Simulation summary

Crystal  System  Theory  Remark  Result
a free-standing (111) film of 6 cation layers cut from polar orthorhombic (Pca21) HfO2  polar axis c, with 1 × (OH⁻ added on the positive face and H⁺ added on the negative face), doped with 2 La for Hf and 1 O vacancy per 45 Å² cell, dopants in the outermost cation layer at the polarization's negative face  r2SCAN+rVV10  this method missed its lab check; includes a lasting rearrangement of the host  relative energy of La at this site vs. the film center (negative if more stable here) -1.157 eV per La
neutral In–P bond hydrolysis in In(OH)₂(H₂O)–PH₂ (InP cluster model) in water  1 further explicit water, in pure water, hydrolysis  DLPNO-CCSD(T)/CBS//B3LYP-D4 plus ωB97M-V/SMD solvation  this method missed its lab check; includes the metal's uptake of water; the metal may hold too few waters  ΔG of the product complex vs. separated reactants (25 °C) 34.6 kJ mol⁻¹
gaseous Co(C15H23Si2)(cod) (C15H23Si2 has SMILES C[Si](C)(C)c1cc([Si](C)(C)C)[c-]2ccccc12)  from the crystal with space group P21/c, 4 formula units per primitive cell  r2SCAN on an unrelaxed geometry taken from a crystal  -  ΔE(S = 0 → S = 1) 98 kJ mol⁻¹; ΔE(S = 0 → S = 2) 372 kJ mol⁻¹
O_N near the Al₂O₃/GaN(0001) interface  6.1 Å into the GaN from interface 2, the N face, (000-1), of GaN against Al2O3, at a site bonded to 4 Ga  HSE06 hybrid DFT  one site in one model; shallow levels aren't counted  lowest-energy charge state over the entire GaN bandgap 1 e